{"formula": "tetragonal ordered Mg₀.₇₅Cd₀.₂₅Te", "sg": "#115", "case": "interstitial Zn atom", "xc": "r²SCAN+rVV10", "Zn binding energy (one added atom) [eV]": -1.84, "insertion voltage V_ins (one Zn atom added) [V]": -0.92, "volume occupied by a single inserted Zn atom [Å3]": 13.6, "change in total magnetic moment of the cell on adding one Zn atom [μ_B]": 0.00}
{"formula": "hexagonal SnCu₃", "sg": "#194", "xc": "r2SCAN meta-GGA", "density [g/cm3]": 9.15, "formation energy ΔE_cp relative to the most competing phases [meV atom⁻¹]": 25, "E_coh [eV/atom]": 3.70, "DOS at E_F [per eV per atom]": 0.24, "measured": "SnCu3 (orthorhombic Cu3Ti type, Pmmn): density = 8.9 g/cm³"}
{"formula": "tetragonal Mo₅Ta₇(001)", "sg": "#123", "xc": "r2SCAN meta-GGA", "E_surf [J/m²]": 2.95}
{"formula": "orthorhombic Sc₂SrTe₄", "sg": "#62", "xc": "derived from HSE06, and from the study of doping limits (r²SCAN+rVV10, against HSE06's band edges)", "energy span from the hole-doping limit to the electron-doping limit [eV]": 2.02}
{"formula": "orthorhombic ScCuS₂(101)", "sg": "#62", "xc": "r2SCAN meta-GGA", "E_surf [J/m²]": 0.56}
{"formula": "tetragonal NbHfGe(112)", "sg": "#139", "xc": "r2SCAN meta-GGA", "work function Φ [eV]": 4.30}
{"formula": "AgZn2Al", "sg": "R-3m", "xc": "r²SCAN+rVV10", "density [g/cm3]": 7.21, "formation energy ΔE_cp relative to the most competing phases [meV atom⁻¹]": 42, "E_coh [eV/atom]": 2.57, "DOS at E_F [per eV per atom]": 0.26}
{"formula": "hexagonal SnIrZr", "sg": "#189", "xc": "r2SCAN meta-GGA", "√⟨v_F²⟩ [10⁵ m/s]": 6.41, "unscreened plasma frequency along a [eV]": 0.81, "ω_p,b [eV]": 0.81, "ω_p (E ∥ c) [eV]": 4.75}
{"formula": "rhombohedral GaZnPS", "sg": "#160", "xc": "a search for surface states (r²SCAN+rVV10)", "calculated in-gap extent of unoccupied surface states below the bulk CBM [eV]": 0.20, "calculated energy by which filled surface states extend into the bandgap [eV]": 0.00, "calculated part of the energy gap E_g taken up by surface states [eV]": 0.20}
{"formula": "cubic Ga₁₆Co₁₅", "sg": "#225", "xc": "r2SCAN meta-GGA", "density [g/cm3]": 8.99, "E_coh [eV/atom]": 3.94, "DOS at E_F [per eV per atom]": 0.232}
{"formula": "trigonal ZrTlTe₂", "sg": "#164", "xc": "r²SCAN+rVV10", "formation energy from the elements [eV/atom]": -0.82}
{"formula": "rhombohedral Ga₃Co₄Ge", "sg": "#146", "xc": "r2SCAN meta-GGA", "remark": "43% if the elements aren't told apart", "percentage of total facet area from the dominant form in the equilibrium morphology [%]": 24}
{"formula": "rhombohedral TmScB₂O₆", "sg": "#148", "case": "neutral O monovacancy, O-rich", "xc": "r2SCAN meta-GGA", "ΔE_f [eV]": 6.91}
{"formula": "PdAs2O6", "sg": "P-31m", "case": "interstitial Ni", "xc": "r2SCAN meta-GGA", "volume occupied by a single inserted Ni atom [Å3]": 30.4, "change in total magnetic moment of the cell on adding one Ni atom [μ_B]": 3.14}
{"formula": "monoclinic double perovskite MoCaSr₂O₆", "xc": "derived from HSE06, and from the study of self-trapping (r²SCAN, with the carrier's self-interaction removed), with any spin-orbit correction", "calculated self-trapped electron level above the VBM (any SOC correction included in the gap) [eV]": 2.55}
{"formula": "HfGeTe3", "sg": "Pnma", "xc": "HSE06 hybrid DFT", "calculated min. direct gap [eV]": 0.59, "calculated energy gap including spin-orbit interaction [eV]": 0.39}